When the first intermediate in the aqueous cleavage of the B-O bond of B(OH)2-OSi(OH)3 (a cluster model of borosilicate glass) by water (2 further explicit waters, in pure water, associative path; at this point: adduct) is calculated with ωB97M-V/SMD//B3LYP-D4, the B–O(leaving group) Wiberg bond index is 0.84, the IAO atomic charge at the B centre is 0.92 e and the charge of the departing O atom in the intrinsic atomic orbital basis is -0.90 e.